With a learned potential, we obtain for non-crystalline As40S60 a specific mass of 2.964 g/cm3, a number of atoms per unit volume of 36.27 atoms/nm³ and a mean coordination number (MCN) of 2.402.

Calculations on amorphous Si50La30B20 oxynitride with 11% N with r2SCAN with HSE06's shift (remark: a learned potential made the glass) yield an optical constant n at 633 nm of 1.751.

With r2SCAN with HSE06's shift, we obtain for non-crystalline Si0.69La0.18Zr0.13O0.62N0.86 (remark: a learned potential made the glass) a calculated Tauc-plot optical bandgap of 3.88 eV and an optical constant n at 633 nm of 2.035.

Calculations on non-crystalline Te54Sb39As7 with r2SCAN with HSE06's shift (remark: a learned potential made the glass; this method failed a lab check: Tauc gap, between like materials) yield a calculated Tauc-plot optical bandgap of 0.599 eV.

With r2SCAN+rVV10, we obtain for non-crystalline SnO2-Ga2O3 (molar ratio 78.8:21.2) (remark: a learned potential made the glass) a gravimetric density of 6.268 g/cm3, an elastic modulus (E) of 132 GPa, an average cation CN of 5.45, a mean nearest-neighbour bond distance of 2.018 angstrom and a formation energy of -1.82 eV atom⁻¹.

Calculations on non-crystalline TiO2-Bi2O3 (molar ratio 89.5:10.5) with r2SCAN with HSE06's shift (remark: a learned potential made the glass) yield a calculated Tauc-plot optical bandgap of 3.78 eV and an optical constant n at 633 nm of 2.450.

With r²SCAN, we obtain for non-crystalline ZnO-Ga2O3-In2O3-SnO2 (molar ratio 77.5:11.6:4:6.9) (remark: a learned potential made the glass) a DC dielectric constant of 12.7.

With r2SCAN+rVV10, we obtain for amorphous Ti61Bi29W10 oxide (remark: a learned potential made the glass) a gravimetric density of 5.888 g/cm3, an elastic modulus (E) of 79.3 GPa, an average cation CN of 5.65, a mean nearest-neighbour bond distance of 2.062 angstrom and a formation energy of -2.69 eV atom⁻¹.

Calculations on non-crystalline C0.93H0.07 (mass density 2.308 g cm⁻³) with r2SCAN+rVV10 (remark: a learned potential made the glass) yield an elastic modulus (E) of 299 GPa, an average CN of 3.16, a mean nearest-neighbour bond distance of 1.451 angstrom, a formation energy of 0.538 eV atom⁻¹ and a pressure of 1.0 GPa.

Calculations on amorphous Al50Si32La18 oxide with a learned potential yield a specific mass of 3.406 g/cm3, a number of atoms per unit volume of 73.69 atoms/nm³ and an average cation coordination of 4.697.

Calculations on amorphous As24Si11.5Se64.5 with a learned potential yield a specific mass of 3.811 g/cm3, a number of atoms per unit volume of 31.81 atoms/nm³ and a mean coordination number (MCN) of 2.473.

Calculations on non-crystalline Si0.56Al0.22Zr0.22O1.33N0.37 with r2SCAN+rVV10 (remark: a learned potential made the glass) yield a gravimetric density of 3.387 g/cm3, an elastic modulus (E) of 118 GPa, an average cation CN of 4.52, a mean nearest-neighbour bond distance of 1.845 angstrom and a formation energy of -2.68 eV atom⁻¹.